{"formula": "BiNa₃", "sg": "Fm3̄m", "xc": "DFT (PBE)", "remark": "doubtful: it includes the strain energy of another functional's geometry", "E_form [eV per atom]": -0.37, "experiment": "BiNa3 (P63/mmc): formation enthalpy = -190.5 kJ/mol"}
{"formula": "Al₆Y₃In₂ScN₁₂", "sg": "P31m", "xc": "PBE0", "remark": "doubtful: it includes the strain energy of another functional's geometry", "mixing enthalpy with respect to P3m1 InYAl₂N₄ and P3m1 ScYAl₂N₄ [meV atom⁻¹]": 0.044}
{"formula": "Co₂FeLi₃O₆", "sg": "C2/m", "case": "neutral O vacancy defect (next to 1 Co, 2 Fe and 3 Li), 36-atom cell, from the pure elements", "xc": "DFT (PBEsol)", "defect formation energy [eV]": 3.18}
{"formula": "Sc₂Y₂Si₃", "sg": "P6̄m2", "case": "(112̄0) facet, 9.4 Å film", "xc": "DFT (r2SCAN)", "surface energy [J/m2]": 1.10}
{"formula": "Ag₃Pd", "sg": "I4/mmm", "case": "(100) facet, 10.3 Å film", "xc": "DFT (PBEsol)", "remark": "doubtful: it includes the strain energy of another functional's geometry", "surface energy [J/m2]": 1.28}
{"formula": "Mo₃TaSe₅S₃", "case": "atomically thin sheet", "xc": "DFT (PBEsol)", "remark": "doubtful", "work function φ [eV]": 5.52}
{"formula": "Pb₃CaI₈", "sg": "P3̄m1", "case": "atomically thin sheet, 2 layers", "xc": "DFT (LDA)", "VBM depth below vacuum [eV]": 6.54}
{"formula": "PtPd₃Sr₂", "sg": "R3̄m", "xc": "PET-OMat-S (machine-learned potential)", "modulus of rigidity (Hill average) [GPa]": 34.75, "aggregate Young's modulus Y (VRH) [GPa]": 91.97, "frequency of the highest optical mode at Γ in the computed cell [cm⁻¹]": 196.9, "mixing enthalpy with respect to Fd3̄m SrPt₂ and Fd3̄m SrPd₂ [meV atom⁻¹]": -3.369, "Poisson's ratio from the Hill-averaged bulk and shear moduli": 0.323, "speed of sound (longitudinal, polycrystalline) [km/s]": 3.799}